Calculated properties

C8H21NO4Se (space group P-1)
functional: rVV10
remark: doubtful
mean electron effective mass: 2.15 electron masses

HfSn3O8 (space group C2/m)
functional: PBEsol
mean electron effective mass: 0.27 electron masses

LT-TiPtGe, under biaxial strain of +2.4% in the (110) plane, other dimensions fixed
functional: HSE06
remark: doubtful
mean electron effective mass: 1.66 electron masses

SrVSbO6 (space group P-1), P-1 order with 67% unlike pairs
functional: r2SCAN
remark: doubtful
mean electron effective mass: 3.32 electron masses

PbSe (space group R3m)
functional: PBEsol
mean electron effective mass: 0.85 electron masses
observed: PbSe (Fm-3m): electron mass 0.3 m_e (average weighted mass)

Ca2ZnS3 (space group P-3m1)
functional: WC
mean electron effective mass: 0.46 electron masses

MgAu2SiSe4 (space group I-42m)
functional: HSE06
mean electron effective mass: 0.10 electron masses

ZnS (space group P3m1), -2.4% (11-20) biaxial strain
functional: PBEsol
mean electron effective mass: 0.17 electron masses
observed: unstrained ZnS (phase not stated): electron mass 0.28 m_e (at Γ)

C20H14N4 (space group P-1), under 6 GPa
functional: vdW-DF2
mean electron effective mass: 1.50 electron masses

Ga2TeS (space group R3m)
functional: PBEsol+D3
mean electron effective mass: 0.14 electron masses

C16H10HgN4O2 (space group P-1), under 1 GPa
functional: HSE06+D3(BJ)
mean electron effective mass: 0.80 electron masses

SnGeS2Se2 (space group Cm), -1% (100) biaxial strain
functional: rev-vdW-DF2
remark: doubtful: the gap is so narrow that the bands may be inverted
mean electron effective mass: 0.32 electron masses

α-quartz GeO2 (space group P3121), +1.5% uniaxial strain along [1-100], other dimensions held
functional: r2SCAN
mean electron effective mass: 0.41 electron masses

K2MnF5 (space group P4/mmm)
functional: rSCAN
remark: not the ground state; doubtful: the gap is so narrow that the bands may be inverted
mean electron effective mass: 3.22 electron masses

Rb2CdGeTe4 (space group I-42m), cell parameters taken from Cs2CdGeTe4
functional: HSE06
mean electron effective mass: 0.44 electron masses

NaAu3HfTe4 (space group P-43m)
functional: r2SCAN
mean electron effective mass: 0.14 electron masses